{"formula": "beta-Li2BeSiO4", "case": "(010)-oriented surface", "xc": "band alignment in G0W0 (on r2SCAN's bands)", "ionisation potential of the most stable crystal face from one-shot GW [eV]": 9.19, "electron affinity χ of the lowest-energy surface from G_0W_0 [eV]": -0.66}
{"formula": "Sr3Al2O6", "sg": "P21", "case": "(001)-oriented surface", "xc": "band alignment in G0W0 (on r2SCAN's bands)", "remark": "about 1.4 eV more on a face of like energy", "ionisation potential of the most stable crystal face from one-shot GW [eV]": 5.69, "electron affinity χ of the lowest-energy surface from G_0W_0 [eV]": 0.02}